Simulation summary

formula & symmetry & case & method & remark & result \\
\hline
LiNaS$_2$ & No. 194 & (0001)-plane biaxial strain: +3% & DFT-PBEsol & - & volume per atom 20.0 Å3/atom \\
BaPSe$_3$ & No. 14 & under uniaxial strain of -0.8% in the [001] direction & DFT-PBEsol & - & calculated band-gap energy 2.07 eV \\
Ru2GeSi & P4/mmm & - & DFT-PBE & - & lowest ω$_{opt}$(Γ) (< 0 if imaginary) 126.8 1/cm \\
ZnPb2SnO5 & P3m1 & - & DFT (LDA) & doubtful: it includes the strain energy of another functional's geometry & formation enthalpy -1.39 eV/atom \\